Simulation summary

We ran r2SCAN+rVV10 on Ca(NH2SO3)2·4H2O [C2/c] and found that its ΔE_f is -1.23 eV/atom.

When Ta [Im-3m] is calculated with r2SCAN, the ΔE_f is 0.00 eV/atom.

When LiSrScTe3 [P21/m] is calculated with r2SCAN+rVV10, the ΔE_f is -1.54 eV/atom.

When a random alloy of Mn0.5Be0.5Se [F-43m] is calculated with r2SCAN, the ΔE_f is -0.88 eV/atom.

We ran r2SCAN+rVV10 on C22H24O16Sm2 [P-1] and found that its ΔE_f is -0.84 eV/atom.

When Ce3B2N4 [Immm] is calculated with r2SCAN, the ΔE_f is -1.55 eV/atom.

We ran r2SCAN on Sr2GeO4 [Pna21] and found that its ΔE_f is -2.75 eV/atom.

When a random alloy of Bi0.75La0.25VO4 [I41/amd] is calculated with r2SCAN, the ΔE_f is -2.41 eV/atom.

We ran r2SCAN+rVV10 on trigonal GeSb4Te7 and found that its ΔE_f is -0.12 eV/atom. Measurements on GeSb4Te7 (P-3m1) find a formation enthalpy of -135.32 kJ/mol (layered tetradymite-like, 298 K, silver-saturated, extrapolated from 455-505 K, EMF of galvanic cells).

We ran r2SCAN+U on a random alloy of Mn0.5Mg0.5V2O6 [C2/m] and found that its ΔE_f is -2.43 eV/atom.

We ran r2SCAN+U on a random alloy of LaRh0.5V0.5O3 [P21/c] and found that its ΔE_f is -2.87 eV/atom.

We ran r2SCAN on a random alloy of Sr0.75La0.25Pd2Ge2 [I4/mmm] and found that its ΔE_f is -0.77 eV/atom.